According to ωB97M-V/SMD//B3LYP-D4 with 12 explicit outer waters, [Ni(NCS)(H<sub>2</sub>O)<sub>5</sub>]⁺ dissolved in water (octahedral, triplet, ligand bound by 1 N; ligand, in any protonation state: thiocyanate) has a net IAO charge on the outer-sphere waters of 0.39 e. According to r2SCAN+rVV10, a surface Ti atom (bonded to 6 O; 1.4 Å below the adsorbate-free surface's top heavy atom) beside the adsorbed product of the step O-Ti(OiPr)3* + H2O → O-Ti(OH)(OiPr)2* + iPrOH (earlier: Ti(OiPr)4 binds at O-H and loses OiPr as iPrOH) on anatase TiO<sub>2</sub>(001) hydroxylated to 4.7 terminal OH groups/nm² (adsorbate coverage of 0.78 per nm²) (remark: the real surface's full reconstruction is left out; the product may have lower forms) has a length of the shortest titanium–oxygen bond of 1.79 angstrom and a distance from Ti to its farthest bonded O neighbor of 2.38 angstrom. According to LAK on r2SCAN geometries, an H atom (neighbours Zn at 1.79 Å (which has 3 O), In at 1.92 Å (4 O); nearest O at 2.84 and 2.86 Å) at an O vacancy holding one H (charge +1; as H on metal; the missing O was bonded to 1 In and 2 Zn; nearest metals Zn at 1.9 Å, In at 2.1 Å, Zn at 2.4 Å, Zn at 3.0 Å and Zn at 3.0 Å) in amorphous In-Ga-Zn-O (In:Ga:Zn = 1:3:6) (remark: such values missed their lab check, which had only other elements; a learned potential made the glass) has a C_Q (e²qQ/h) of ²H of 0.035 MHz and a η (EFG) of 0.75. According to r²SCAN, a Zn atom (bonded to 4 O; to 5 O without the defect; 2.80 Å from the defect) at an O vacancy holding one H (charge +1; as H on metal; the missing O was bonded to 1 In, 1 Ga and 2 Zn; nearest metals Ga at 1.9 Å, In at 2.3 Å, Zn at 2.6 Å, Zn at 3.1 Å and In at 3.6 Å) in amorphous InGaZnO<sub>4</sub> (a-InGaZnO<sub>4</sub>) (remark: not checked against measurements; a learned potential made the glass; includes a lasting rearrangement of the glass; without the cell's charged background, about 0.2 eV higher per unit of positive charge; with the core hole its sign may differ) has an initial-state chemical shift of the Zn 1s binding energy from its mean in the defect-free film of 0.32 eV and an initial-state zinc 1s core-electron binding energy minus that of the same atom without the defect of 0.29 eV. At the ωB97M-V//PBE0-D3(BJ) level, the gas-phase reaction ZnI2 → ZnI + I shows a bond dissociation enthalpy, ΔH_298 of 298.9 kJ mol⁻¹, a reaction Gibbs energy, Δ<sub>r</sub>G, at T = 298 K and p = 1 bar of 258 kJ mol⁻¹, a reaction Gibbs energy, Δ<sub>r</sub>G, at T = 500 K and p = 1 bar of 229 kJ mol⁻¹ and a reaction Gibbs energy, Δ<sub>r</sub>G, at T = 700 K and p = 1 bar of 200 kJ mol⁻¹. At the r2SCAN+rVV10 level, the reaction Si-F + NH3 → Si-NH2 + HF of one molecule with one Si-F bond in fluorosilicate glass (SiOF) with 7% F (modelled as Si36F8O68) (at one 1.58 Å bond picked as typical, with the attacked Si bonded to F at 1.58, O at 1.60, O at 1.61 and O at 1.61 Å, and the leaving F to 1 Si) (remark: this method missed its lab check on reaction energies; the glass is a bond-switching model) shows a reaction free energy (25 °C, 1 bar of each gas, by-product in the gas phase) of 0.76 eV, a reaction free energy (400 °C, 1 bar of each gas, by-product in the gas phase) of 0.76 eV and a reaction free energy (900 °C, 1 bar of each gas, by-product in the gas phase) of 0.72 eV. At the r2SCAN+rVV10 level, cation-codoped polar orthorhombic Hf<sub>0.5</sub>Zr<sub>0.5</sub>O<sub>2</sub> containing Al (12.5% of cation sites) and W (6.25% of cation sites) (zero external stress, random alloy modelled by one Hf<sub>13</sub>Zr<sub>13</sub>Al<sub>4</sub>W<sub>2</sub>O<sub>64</sub> SQS) shows a V/N<sub>cation</sub> of 33.07 Å3 and a ⟨δ<sub>polar</sub>⟩ of the anions from fluorite sites of 0.191 angstrom. At the scalar-relativistic Hartree-Fock level, a single gas-phase pair of neutral Sn and Au atoms (lowest-lying state found, measured from the free-atom dissociation limit) (remark: not checked against measurements) shows a two-body interaction energy at 0.4 Å separation of 8590.3 eV, a two-body interaction energy at 0.45 Å separation of 5991.4 eV, a two-body interaction energy at 0.5 Å separation of 4326.3 eV, a two-body interaction energy at 0.6 Å separation of 2421.0 eV, a two-body interaction energy at 0.7 Å separation of 1402.1 eV and a two-body interaction energy at 0.8 Å separation of 834.5 eV. According to DD-r2SCAN, the Si self-interstitial (Si<sub>i</sub>) in zinc blende Si<sub>0.5</sub>Ge<sub>0.5</sub> (ordered alloy, total magnetic moment 0 μB for q = +2 and 1 μB for q = +1) (remark: it has rearranged away from the named sites; one charge is never the lowest (negative U)) has a (2+/1+) charge transition level above the VBM of 0.73 eV and a (2+/1+) charge transition level below the CBM of 0.37 eV. At the r2SCAN+rVV10//rev-vdW-DF2 level, adsorbed Mo(C<sub>6</sub>H<sub>6</sub>)<sub>2</sub> on Mo(110) with preadsorbed C<sub>6</sub>H<sub>6</sub> at 1.1 per nm² (1.75 nm² surface supercell) (remark: the same calculation in rev-vdW-DF2 missed its lab check on clean surfaces) shows an adsorption energy ΔE<sub>ads</sub> (exothermic negative) of -1.97 eV and an E<sub>ads</sub> − E<sub>ads</sub>(clean surface), positive if weaker of 0.31 eV. According to optB88-vdW//rev-vdW-DF2, the dissociation of adsorbed CH<sub>3</sub>C(C)CH<sub>3</sub> into adsorbed CH<sub>3</sub>C(C)CH<sub>2</sub> and H on the Al/Co-terminated CoAl(110) surface (remark: not checked against measurements) has a reaction energy relative to isolated adsorbed species, without coadsorbate interactions of 0.03 eV. According to r²SCAN, a free-standing 0.57 nm diameter [10-10] nanowire of TaN in P-6m2 (12 atoms per repeat, as Ta6N6, 300 K, current along the wire) (remark: not checked against measurements; magnetic here, unlike the bulk, perhaps spuriously; not relaxed again in its lowest spin state; gapped, so only thermal carriers conduct and the value is very unsure; another spin state competes) has a ballistic conductance of 0.0484 G₀, a ballistic conductance per unit cross-sectional area of 0.0148 ×10¹⁵ S/m², a ballistic conductance per unit area relative to bulk of 0.412 and a CRTA conductivity divided by the bulk value at identical τ of 0.109. At the r²SCAN level, interstitial O at the (211) twin boundary in θ-CuAl2 (solute concentration at the boundary of 1 atom/0.74 nm²) (remark: not checked against measurements) shows an E<sub>seg</sub> at the most stable site, relative to a bulk CuAl<sub>2</sub> interstitial site (negative = bound) of -0.40 eV. According to vdW-DF2, CF<sub>3</sub> adsorbed on the clean Si-Co-Si-terminated CoSi<sub>2</sub>(111) surface (adsorbed as the whole molecule, 0.91 per square nanometre) (remark: not checked against measurements; at best metastable, as a reacted form is lower in r2SCAN+rVV10) has an adsorbate binding energy E<sub>b</sub> (more negative = stronger binding) of -2.04 eV. At the HSE06 level, interstitial H near the interface of amorphous Al2O3 on amorphous InGaZnO4 (2.1 Å into the amorphous InGaZnO4 from interface 1, bonded to 1 O at charge +1, bonded to 1 Zn at charge -1) (remark: one site in one model; shallow levels aren't counted) shows a most stable charge state over the full E<sub>F</sub> range of the a-InGaZnO<sub>4</sub> bandgap of 1 e. According to HSE06-D3(BJ)//r2SCAN+rVV10, RuO4 adsorbed on a full inhibitor layer of (dimethylamino)dimethyl(octyl)silane (bound by SiMe2(nOct)(NMe2) + H* → SiC10H23* + C2H7N; 0.7 per nm²) on methylated amorphous SiO2 (a model of SiOCH), with 2.8 Si-CH3 and 1.4 OH per nm² (1.45 nm² cell) (remark: not checked against measurements; one patch of a glass that a learned potential made; the slab may have a lower form) has an energy change on adsorption of the intact molecule (negative if bound) of -0.46 eV.